- monoclinic KRb3Ge2As4 (Cm, No. 8): PET-MAD-S 1.6 (machine-learned potential) modulus of rigidity (Hill average) 10.08 GPa, E_VRH 26.02 GPa, maximum zone-centre vibrational frequency of the computational cell 268.1 cm-1, ΔE_mix vs. Ibam Rb2GeAs2 and Ibam K2GeAs2 2.184 meV per atom, νH 0.290, longitudinal wave speed cL in a polycrystal 3.035 km s⁻¹